Calculated properties

[transition-state theory on RPBE with r2SCAN+rVV10's prefactor] one Ir atom adsorbed on (2×1)-O/Mo(110) with 1/2 ML O at 3-fold hollow sites (remark: the same calculation in r2SCAN+rVV10 missed its lab check on barriers; the adatom is metastable, as it's lower once it enters or rearranges the surface): rate per path of hopping in the easiest direction (25 °C) = 0.00013 s⁻¹, rate per path of hopping in the easiest direction (100 °C) = 0.24 s⁻¹, rate per path of hopping in the easiest direction (250 °C) = 1200 s⁻¹, rate per path of hopping in the easiest direction (400 °C) = 140000 s⁻¹
[r2SCAN+rVV10] otherwise H-passivated (110) surface of Si, band of the bend of SiH bonded to Ge and two Si (2 modes per cell) at the reacting site before the step Cl* + H* → HCl(g) (at two bonded surface atoms (Si-Cl and Ge-H)), 1.3 nm² cell: harmonic wavenumber (intensity-weighted mean) = 628 cm-1, harmonic wavenumber with D in place of H = 473 cm-1
[r2SCAN+rVV10] EtI adsorbed on amorphous SiO2 with 4.1 Si-CH3 per nm², coverage 0.69 per nm², intact (remark: one small patch, and a learned potential made the glass): net Bader charge on the adsorbate = 0.04 e, vacuum level shift on adsorption = 0.09 eV
[harmonic transition-state theory on optB88-vdW//rev-vdW-DF2] the reaction cyclo[CCHCHCHCH]* → cyclo[CCCHCHCH]* + H* on Al-terminated Al3Ti(110) (remark: the same calculation in rev-vdW-DF2 missed its lab check on barriers): log10 of the forward rate constant in s⁻¹ (200 °C) = 3.9, log10 of the forward rate constant in s⁻¹ (300 °C) = 5.5, log10 of the forward rate constant in s⁻¹ (400 °C) = 6.6, log10 of the backward rate constant in s⁻¹ (300 °C, per site at unit coverages) = 4.2
[LAK on r2SCAN geometries] amorphous InGaZnO4 cooled from the melt at 3 K/ps, Ga atom (bonded to 5 O; 3.64 Å from the defect) at an O vacancy (charge 0; the missing O was bonded to 2 In, 1 Ga and 1 Zn; nearest metals Ga at 1.5 Å, Zn at 1.8 Å, In at 2.0 Å, In at 2.5 Å and Zn at 3.3 Å) (remark: such values missed their lab check; a learned potential made the glass): quadrupole coupling C_Q of ⁷¹Ga = 13.4 MHz
[PBE0-D3(BJ) on a saddle from the learned potential OrbMol-v2] the gas-phase oxidative addition NiCl2 + NH3 → NiH(NH2)Cl2 (remark: not checked against measurements; DFT didn't confirm this saddle): transition-state electronic energy relative to the separated reactants (triplet path) = 225.7 kJ/mol
[CCSD(T)//ωB97X-D3(BJ)] the gas-phase dissociative electron attachment e⁻ + PH2(NEtMe) → PH(NEtMe)⁻ + H (remark: not checked against measurements): thermochemical threshold energy at 0 K = 2.34 eV
[rev-vdW-DF2] H2O* + Br* → HBr* + OH* on Si-terminated tetragonal MoSi2(112): O-H distance in the transition state (breaking bond) = 1.48 Å, H-Br distance in the transition state (forming bond) = 1.56 Å, magnitude of the transition state's imaginary frequency (rigid slab) = 53 cm-1, net Bader charge on the adsorbate in the transition state = -0.77 e, zero-point correction to the forward barrier = -0.12 eV
[optB88-vdW//r2SCAN+rVV10] bare W(110), inhibitor layer of (diethylamino)trimethylsilane (bound by SiMe3(NEt2) → SiC7H18N* + ½ H2), 1.48 nm² cell (remark: r2SCAN+rVV10 missed its lab check on layers' densities and losses): reaction energy per added molecule (from 0 to 0.7 per nm²) = -1.21 eV, reaction energy per added molecule (from 0.7 to 1.3 per nm²) = -1.14 eV, reaction energy per added molecule (from 1.3 to 2 per nm²) = -1.02 eV
[LDA] polar o-HfO2 with 6.25% of the cations replaced by Yb and 1.56% of the O sites left vacant as compensation, stress-free, one quasi-random Hf30Yb2O63 cell, uniform polarization reversal through the tetragonal structure (remark: not checked against measurements; the tetragonal structure is distorted): switching barrier = 60.4 meV per formula unit, energy of the reversed state relative to the start, with the dopants left in place = 11.7 meV per formula unit, spontaneous polarization (half the charge switched along c) = 52.2 μC/cm²
[CCSD(T)//ωB97X-D3(BJ)] the gas-phase dissociative ionization e⁻ + CH2tBu → CH3C(CH)(CH3)2 + H⁺ + 2 e⁻, parent molecule: neopentyl radical (remark: not checked against measurements; a ground state's spin is unsure): thermochemical threshold energy at 0 K = 18.20 eV
[HSE06] an adatom of Al on free-standing monolayer 2H-WS2 (remark: a carrier spreads over the cell; such sites, shapes and spins missed their lab check): net spin moment (charge 0) = 1 μB, distance from the Al atom to its nearest neighbour, S (charge 0) = 2.62 Å, height of the Al atom above the sheet's outer atomic plane (charge 0) = 1.84 Å, Bader charge of the Al atom (charge 0) = 0.95 e